According to RPA+rSE@PBEsol//r2SCAN+rVV10, HfCl4 adsorbed on 4H-SiC(0001), with one H on each top Si atom (coverage 1.02 per nm², intact) (remark: not checked against measurements) has an adsorption energy (negative if bound) of -0.30 eV.

At the ωB97X-D3(BJ) level, the gas-phase reaction MoO2Br2 + SiF(OH)(OSiH3)2 → MoO2(OSiF(OSiH3)2)Br + HBr (second reactant: a molecular model of a silanol beside a fluoride; surface modeled: silica) shows an entropy of activation at 298 K with respect to the free reactants (singlet channel, 1 bar standard state) of -225.0 J/(mol K) and a zero-point vibrational energy contribution to the enthalpy of activation from separated reactants along the singlet path of -6.8 kJ/mol.